DFT results

Within r2SCAN+rVV10, initially bare CoSi2(111), ending in a Si-Co-Si trilayer, after adsorbing 16.4 O per nm² (1.10 nm² cell) (remark: a rebuilt layer, which a real surface needn't reach; from a provisional projection; the slab may be too thin) is found to have a mean ICOHP of the intact back bonds to Co before the modification (surface Si bonded to 1 O of the added atoms) of -1.79 eV and a mean ICOHP of the intact back bonds to Co after the modification (surface Si bonded to 1 O of the added atoms) of -2.26 eV.